First-principles data

Compound & Space group & System & Method & Remark & Result \\
\hline
NbAlPbLaO$_{6}$ & #216 & +2% biaxial strain parallel to (111) & PBE+rVV10L & - & density of states within about 0.2 eV of the Fermi level 0.495 states/eV per atom \\
cubic perovskite TaLiO$_{3}$ & - & - & DFT (LDA) & doubtful & hole mass (harmonic mean over directions) 1.635 m_e \\